Simulation summary

| compound | case | method | remark | base-10 logarithm of the equilibrium fractional coverage of the intact adsorbate at 250 °C, without reactions |
|---|---|---|---|---|
| methylated amorphous SiO2 with 2.8 Si-CH3/nm² and 1.4 OH/nm² (model of SiOCH) | tricarbonyl(trimethylenemethane)ruthenium adsorbed on a full inhibitor layer of benzoic acid (bound by PhCOOH + OH* → C7H5O2* + H2O; 0.7 per nm²), 1.45 nm² cell, gas at 10 Pa | transition-state theory on ωB97M-V//r2SCAN+rVV10 | not checked against measurements; one patch of a glass that a learned potential made; the slab may have a lower form; with estimated vibrations | -8.2 |
| amorphous Al2O3 surface with an OH density of 7.2 nm⁻² | H2 adsorbed on a full inhibitor layer of trichloro(propyl)silane (bound by Si(nPr)Cl3 + H* → SiC3H7Cl2* + HCl; 2.7 per nm²), 1.11 nm² cell, gas at 10 Pa | transition-state theory on rev-vdW-DF2//r2SCAN+rVV10 | r2SCAN+rVV10 missed its lab check on layers' densities and losses; one patch of a glass that a learned potential made; the slab has a lower form | -7.2 |
| disordered RuO2/Ru(0001) with 3.8 OH nm⁻², a stand-in for ruthenium's native oxide | TiCl4 adsorbed, 1.57 nm² cell, gas at 10 Pa | transition-state theory on r2SCAN+rVV10 | not checked against measurements; a structure isn't fully relaxed; one patch of a glass that a learned potential made; the reference surface relaxed to a lower form | 0.0 |
| clean Cu(111) | tetrakis(dimethylamido)hafnium adsorbed on a full inhibitor layer of trichloro(propyl)silane (bound by Si(nPr)Cl3 → SiC3H7Cl2* + Cl*; 2.0 per nm²), less one molecule per cell,, 1.48 nm² cell, gas at 10 Pa | transition-state theory on r2SCAN+rVV10 | not checked against measurements; with estimated vibrations | -4.0 |
| amorphous TiO2 surface with an OH density of 4.1 nm⁻² | TiCl4 adsorbed on a full inhibitor layer of acetic acid (bound by AcOH + OH* → C2H3O2* + H2O; 4.1 per nm²), less one molecule per cell,, 1.46 nm² cell, gas at 10 Pa | transition-state theory on optB88-vdW//r2SCAN+rVV10 | not checked against measurements; one patch of a glass that a learned potential made; with estimated vibrations | -5.4 |
| β-Si3N4(0001) with 6.0 OH and 6.0 NH per nm², carrying the product of Ru(dmbd)(CO)3 → Ru(dmbd)(CO)2* + CO | H2 adsorbed, 1.50 nm² cell, gas at 10 Pa | transition-state theory on HSE06-D3(BJ)//r2SCAN+rVV10 | not checked against measurements; the slab has a lower form | -7.5 |
| clean Ru(0001) | (cyclopentadienyl)tris(dimethylamido)hafnium adsorbed on a full inhibitor layer of diethyl sulfide (bound by Et2S → C2H5S* + C2H5*; 2.5 per nm²), 1.57 nm² cell, gas at 10 Pa | transition-state theory on rev-vdW-DF2//r2SCAN+rVV10 | not checked against measurements; with estimated vibrations | -8.7 |
| amorphous WO3 with 4.1 OH/nm² (model of the native oxide on W) | tetraisopropoxohafnium adsorbed, 1.46 nm² cell, gas at 10 Pa | transition-state theory on rev-vdW-DF2//r2SCAN+rVV10 | not checked against measurements; one patch of a glass that a learned potential made | -1.4 |
| amorphous HfO2 surface with an OH density of 6.7 nm⁻² | ZrCl4 adsorbed, 1.19 nm² cell, gas at 10 Pa | transition-state theory on ωB97M-V//r2SCAN+rVV10 | not checked against measurements; includes a surface proton's move; one patch of a glass that a learned potential made | 0.0 |
| clean (100)-oriented TiN surface | tetrakis(dimethylamido)hafnium adsorbed on a full inhibitor layer of bis(dimethylamino)dimethylsilane (bound by SiMe2(NMe2)2 → SiC4H12N* + C2H6N*; 1.1 per nm²), less one molecule per cell,, 1.78 nm² cell, gas at 10 Pa | transition-state theory on optB88-vdW//r2SCAN+rVV10 | not checked against measurements; with estimated vibrations | 0.0 |
| clean W(110) | (cyclopentadienyl)tris(dimethylamido)hafnium adsorbed on a full inhibitor layer of butyl(dimethylamino)dimethylsilane (bound by SiMe2(nBu)(NMe2) → SiC8H20N* + ½ H2; 2.0 per nm²), less one molecule per cell,, 1.48 nm² cell, gas at 10 Pa | transition-state theory on r2SCAN+rVV10 | not checked against measurements; it binds more strongly between the inhibitors; rates may be too high at low temperature; with estimated vibrations | -6.7 |
| amorphous Ta2O5 with 4.7 OH/nm², functionalized by O-H* + MoO2Cl2 → O-MoO2Cl* + HCl | H2 adsorbed, 1.27 nm² cell, gas at 10 Pa | transition-state theory on rev-vdW-DF2//r2SCAN+rVV10 | not checked against measurements; one patch of a glass that a learned potential made; the precursor's own reaction is doubtful; the reference surface relaxed to a lower form; the slab has a lower form | -7.9 |